Calculations on Li3TaNb2Co3Al3 (P1) with HSE06 (remark: doubtful: it includes the strain energy of another functional's geometry) yield an energy relative to the Imm2 order with 100% unlike pairs of 167.9 meV/atom.